DFT results

Q: What does r²SCAN give for tetragonal Zr8Ge7OsO32 (I-4)?
A: The magnetic moment is 0.00 μB/atom.

Q: What does r²SCAN give for a (131)-oriented surface of orthorhombic TiTa3Nb2 (Cmmm)?
A: The surface energy is 2.31 J/m2.

Q: What does RPA, on RPBE's structures give for a (111)-oriented surface of cubic Rh3PtH (Pm-3m)?
A: The adsorption energy of CO in the RPA is -1.52 eV.

Task: estimate the r²SCAN result for Pd7Te3 (C2/m).
Answer: magnetic moment 0.00 μB/atom

Q: What does r2SCAN+rVV10 give for orthorhombic Cs3AgSn4 (Pmmn)?
A: The volume is 42.5 Å³/atom.

Task: estimate the r²SCAN result for a (150)-oriented surface of orthorhombic La2Pd4Ga3 (Cmce).
Answer: surface energy 1.10 J/m2

Q: What does r²SCAN give for a (116)-oriented surface of tetragonal MnPt2 (I41/amd)?
A: The surface energy is 1.76 J/m2.

Q: What does r²SCAN give for K2CdO2 (Pbcn)?
A: The bulk modulus is 47 GPa.

Task: estimate the r2SCAN+rVV10 result for tetragonal CeRhIn4Sb (P4/mmm).
Answer: volume 23.6 Å³/atom

Q: What does r2SCAN+rVV10 give for V2TeSe3 (Pm) (remark: the magnetic order is undecided)?
A: The largest atomic moment is 1.37 μB, the magnetisation is 0.22 T, the size of the spin polarisation at Fermi level is 54 % and the lead of parallel spins over the best other order is 2 meV per magnetic atom.

Measurements on Ni3(AsO4)2 (xanthiosite, P21/c) find a density of 5.37 g/cm³ (measured specific gravity).
Q: What does r²SCAN give for orthorhombic nickel orthoarsenate?
A: The density is 5.56 g/cm³, the energy above competing phases is -26 meV/atom and the cohesive energy is 4.58 eV/atom.

Q: What does an estimate of Ce³⁺'s light (r2SCAN+U ΔSCF and a learned potential's force constants, scaled to measurement) give for orthorhombic strontium lutetium oxide (Pnma) (site: Sr)?
A: The estimated energy of Ce³⁺'s 5d-4f emission is 2.74 eV.

Task: estimate the r²SCAN result for Ti7Nb8C16Sb (P-1) (no spin).
Answer: density 6.61 g/cm³, cohesive energy 7.13 eV/atom and states at Fermi level 0.336 per eV per atom

Q: What does r²SCAN give for a (001)-oriented surface of monoclinic Rb2Tl2PbO6 (C2/m) (on: cation)?
A: The adsorption energy of CO on a metal or metalloid ion is -0.21 eV, the adsorption energy of H2O on a metal or metalloid ion is -1.11 eV and the adsorption energy of CO on a metal or metalloid ion less that of H2O is 0.90 eV.

Q: What does r²SCAN give for a (10-14)-oriented surface of rhombohedral Sc2BiSe (R-3m) (remark: on (10−14), N next to Sc, H to Bi and Sc)?
A: The barrier to splitting adsorbed NH3 in r2SCAN is 1.76 eV, the barrier to splitting gaseous NH3 in r2SCAN is 0.71 eV and the transition-state energy for splitting NH3 in r2SCAN is 0.714 eV.

Q: What does r²SCAN give for a (011)-oriented surface of orthorhombic ZrAsTe (Immm)?
A: The work function is 5.12 eV.

Task: estimate the r²SCAN result for monoclinic Ba3Ga2O6 (P21/c).
Answer: density 5.26 g/cm³, energy above competing phases 29 meV/atom and cohesive energy 5.21 eV/atom

Task: estimate the HSE06 result for Sm3WO7 (C2221) (remark: 4f levels left out).
Answer: calculated least direct gap 1.61 eV

Q: What does r2SCAN+rVV10 give for orthorhombic MgB2C2 (Cmce)?
A: The shear modulus is 113 GPa and the Young's modulus is 276 GPa.

Task: estimate the r²SCAN result for orthorhombic ordered TiGe0.5Si1.5 (C2221).
Answer: formation energy -0.47 eV/atom

Task: estimate the r2SCAN+rVV10 result for tetragonal Ta5Te2 (I4/mmm).
Answer: barrier to sliding 3.41 meV/Å² and barrier to sliding, at the harder gap if there are two 3.41 meV/Å²

Q: What does RPBE against the same mixture relaxed again give for tetragonal LaPdSb2 (P4/nmm) (compare: mixture)?
A: The energy in RPBE above the mixture of its competing phases is -3 meV per atom.

Task: estimate the r²SCAN result for LiSrAl3N4 (P-1).
Answer: magnetic moment 0.00 μB/atom

Task: estimate the r2SCAN+rVV10 result for tetragonal Y2BiO2 (I4/mmm).
Answer: volume 19.9 Å³/atom